Computed values

Task: estimate the optB88-vdW result for Na$_{3}$As in Fm-3m, #225 (-1.5% strain along the [110] axis, no transverse cell relaxation).
Answer: energy difference ΔE with respect to the unstrained lattice 0.828 meV atom⁻¹ and uniaxial stress (+ tensile, − compressive) -0.859 GPa

Q: What does PBEsol give for CdCO in I2$_{1}$2$_{1}$2$_{1}$, #24 (+3% biaxial strain parallel to (001))?
A: The energy difference ΔE with respect to the unstrained lattice is 1.956 meV atom⁻¹ and the half-trace of the in-plane stress tensor (compression negative) is 0.721 GPa.

Task: estimate the PBEsol result for KLaHfSnO6 in P4mm (+3.6% biaxial strain in the (001) plane).
Answer: energy difference ΔE with respect to the unstrained lattice 32.47 meV atom⁻¹ and half-trace of the in-plane stress tensor (compression negative) 10.38 GPa

Q: What does LDA give for AlB$_{5}$N$_{6}$ in Cm, #8 (-3.6% (100) biaxial strain, out-of-plane dimension fixed)?
A: The energy difference ΔE with respect to the unstrained lattice is 50.70 meV atom⁻¹ and the half-trace of the in-plane stress tensor (compression negative) is -37.04 GPa.

Task: estimate the PET-MAD-S 1.6 (machine-learned potential) result for orthorhombic tridymite (SiO$_{2}$) in C222$_{1}$, #20 (-1% biaxial strain parallel to (001)).
Answer: energy difference ΔE with respect to the unstrained lattice 0.988 meV atom⁻¹ and half-trace of the in-plane stress tensor (compression negative) -0.912 GPa

Q: What does PET-OMat-S (machine-learned potential) give for Pt$_{6}$GeSi$_{2}$ in P-6, #174 (+2% strain along the [0001] axis, no transverse cell relaxation)?
A: The energy difference ΔE with respect to the unstrained lattice is 3.994 meV atom⁻¹ and the uniaxial stress (+ tensile, − compressive) is 4.030 GPa.

Q: What does r2SCAN give for SnSiGe$_{2}$ in P-4m2, #115 (+1.2% [001] uniaxial strain)?
A: The energy difference ΔE with respect to the unstrained lattice is 0.864 meV atom⁻¹ and the uniaxial stress (+ tensile, − compressive) is 1.091 GPa.

Task: estimate the SevenNet-0 (machine-learned potential) result for TaZr$_{4}$C$_{5}$ in I4/mmm, #139 (-1.6% [100] uniaxial strain).
Answer: energy difference ΔE with respect to the unstrained lattice 3.438 meV atom⁻¹ and uniaxial stress (+ tensile, − compressive) -5.396 GPa